First-principles data

Ti₂LaKO₆ in Amm2, no. 38 (+1.12% shear strain between [100] and [001]) was studied in PBEsol+U (remark: doubtful), where its hole effective mass (harmonic mean over directions) equals 1.226 m_e.
tetragonal TiBaO₃ (+1% uniaxial strain along [100]) was studied in DFT-PBE (remark: doubtful), where its hole effective mass (harmonic mean over directions) equals 1.268 m_e.
Within DFT-PBEsol, AlBN₂ in P3m1, no. 156 (-1.5% biaxial strain in the (0001) plane) is found to have a hole effective mass (harmonic mean over directions) of 1.156 m_e, a strain energy of 7.103 meV/atom and an average in-plane stress (σ_xx + σ_yy)/2 (tensile > 0) of -9.578 GPa.
Sr2TiSnO6 in I4/m (-1.2% biaxial strain in the (001) plane) was studied in optB88-vdW (remark: doubtful), where its hole effective mass (harmonic mean over directions) equals 2.034 m_e.
Within DFT-PBEsol, a 2D form of Ge₂SbScSe₅ is found to have a hole effective mass (harmonic mean over directions) of 0.247 m_e.
A 2D form of Sn₃S₄Se₂ (+0.5% biaxial strain in its plane) was studied in DFT-PBE, where its hole effective mass (harmonic mean over directions) equals 0.473 m_e.
Within r2SCAN+D4, BiLiO₂ in P4mm, no. 99 is found to have a hole effective mass (harmonic mean over directions) of 0.741 m_e.
Al₃As₂Sb in P3m1, no. 156 was studied in PBEsol+D3(BJ), where its hole effective mass (harmonic mean over directions) equals 0.226 m_e.
Within r2SCAN+D3(BJ), Sn₃ZnO₄ in I4mm, no. 107 is found to have a hole effective mass (harmonic mean over directions) of 1.010 m_e.
vacancy-ordered double perovskite PtK₂Br₆ (at 2 GPa) was studied in GLLB-SC (remark: doubtful), where its hole effective mass (harmonic mean over directions) equals 1.022 m_e.
Within PBE+D4, Li₂S in Fm3̄m, no. 225 (on the lattice of Li2Se) is found to have a hole effective mass (harmonic mean over directions) of 0.772 m_e, a G_VRH of 25.45 GPa, a Young's modulus (Voigt–Reuss–Hill average) of 55.07 GPa, an elastic modulus C11 of 62.21 GPa and an elastic modulus C12 of 1.82 GPa.
MgO (+3% uniaxial strain along [111], other dimensions held) was studied in WC, where its hole effective mass (harmonic mean over directions) equals 0.847 m_e.
Within PBEsol+U, LaAgTi2O6 in P4/mmm (+3.6% biaxial strain in the (001) plane) is found to have a hole effective mass (harmonic mean over directions) of 1.826 m_e, a strain energy of 30.23 meV/atom and an average in-plane stress (σ_xx + σ_yy)/2 (tensile > 0) of 10.81 GPa.
Within DFT-r2SCAN, GeO₂ in Pccn, no. 56 (+1.5% biaxial strain in the (001) plane) (remark: doubtful) is found to have a hole effective mass (harmonic mean over directions) of 2.698 m_e.
Within DFT (LDA), a 2D form of GaTe is found to have a hole effective mass (harmonic mean over directions) of 0.323 m_e.
Within DFT-PBEsol, a 2D form of ordered W₀.₅Mo₀.₅Te₂ (+2.4% biaxial strain in its plane) is found to have a hole effective mass (harmonic mean over directions) of 0.488 m_e, a strain energy of 12.87 meV/atom and an average in-plane stress σ_2D (+ tensile, − compressive) of 2.448 N/m.